compound & system & method & remark & Fermi level above the amorphous InGaZn4O7 VBM at which charge states 0 and -1 have equal formation energy [eV] \\
\hline
V_O + N near the interface of a-HfO2 on a-InGaZn4O7 & 0.9 Å into the a-InGaZn4O7 from interface 2 & r2SCAN meta-GGA & one site in one model; a metastable level in HSE06; the glass itself may hold the carrier; the same calculation in HSE06 missed its lab check & 0.79 \\
interstitial H near the a-Al2O3/a-InGaZn4O7 interface & distance to interface 1 = 1.2 Å, in a-InGaZn4O7, CN(O) = 1 at q = +1, CN(In) = 1 at q = -1 & r2SCAN meta-GGA & one site in one model; a metastable level in HSE06; the glass itself may hold the carrier; the same calculation in HSE06 missed its lab check & 0.88 \\